DFT results

According to GGA-PBEsol, the (11-20) surface of CaAlAs (P3m1) (9.9 Å film) has a mean distance to the nearest neighbour of 2.658 Å, a distance between the film's outermost nuclei of 8.155 Å and a shortest distance between two atoms of 2.489 Å.